Calculated properties

Formula & Space group & Method & Mean atomic volume [Å^3/atom] \\
\hline
cubic YKCs2Cl6 & Fm-3m, #225 & TPSS & 37.0 \\